DFT (r2SCAN) run on Rb2KAg3C6 (C2/m) finished: hole effective mass (harmonic mean over directions) = 1.002 m0, GH = 14.12 GPa, Young's modulus E in the Hill approximation = 36.64 GPa, mixing energy relative to KAgC2 and RbAgC2 in the P4/mmm structure = 2.774 meV/atom, Poisson's ratio (Hill) = 0.297, longitudinal sound speed in the polycrystalline material = 3.884 km s⁻¹
DFT (r2SCAN) run on Sr2CaPbSe4 (P2/m) finished: hole effective mass (harmonic mean over directions) = 0.667 m0, GH = 29.90 GPa, Young's modulus E in the Hill approximation = 74.32 GPa, Poisson's ratio (Hill) = 0.243, longitudinal sound speed in the polycrystalline material = 4.117 km s⁻¹, isotropic aggregate VS = 2.400 km s⁻¹
DFT (r2SCAN) run on Ba2Y2TeSe3H2 (Fmmm) finished: hole effective mass (harmonic mean over directions) = 0.375 m0, mixing energy relative to BaYSe2H and BaYTe2H in the P4/mmm structure = 14.23 meV/atom
r2SCAN+rVV10 run on SrInAlTe4 (P4/nbm) finished: hole effective mass (harmonic mean over directions) = 0.582 m0
optB88-vdW run on WMoSe2Te2 (Cm), 2D slab, 1-layer finished: hole effective mass (harmonic mean over directions) = 0.554 m0
DFT (LDA) run on Cu2CdSiS4 (I-42m) finished: hole effective mass (harmonic mean over directions) = 0.464 m0, GH = 32.77 GPa, Young's modulus E in the Hill approximation = 87.84 GPa, elastic modulus C11 = 121.9 GPa, elastic modulus C12 = 83.12 GPa
AM05 run on CsRbNa2Cd2O4 (C2) finished: hole effective mass (harmonic mean over directions) = 1.312 m0
DFT (PBEsol) run on Pb2SeO4F2 (C2/c) finished: hole effective mass (harmonic mean over directions) = 1.220 m0, GH = 17.26 GPa, Young's modulus E in the Hill approximation = 47.65 GPa, Poisson's ratio (Hill) = 0.380, longitudinal sound speed in the polycrystalline material = 3.493 km s⁻¹
DFT (LDA) run on SbSe2 (C2/m), 2D slab, 1-layer finished: hole effective mass (harmonic mean over directions) = 0.282 m0
DFT (PBEsol) run on Tl2CSe2S (Cc) finished: hole effective mass (harmonic mean over directions) = 1.103 m0, mixing energy relative to Tl2CS3 and Tl2CSe3 in the C2/c structure = -3.560 meV/atom
rVV10 run on SiBiTe3 (R-3), 2D slab, 3 layers thick finished: hole effective mass (harmonic mean over directions) = 0.547 m0
DFT (PBEsol) run on Rh2BiPS2 (P21) finished: hole effective mass (harmonic mean over directions) = 0.436 m0, median photon energy hν for optical transitions = 2.459 eV, mixing energy relative to RhBiS and RhPS in the P213 structure = 108.9 meV/atom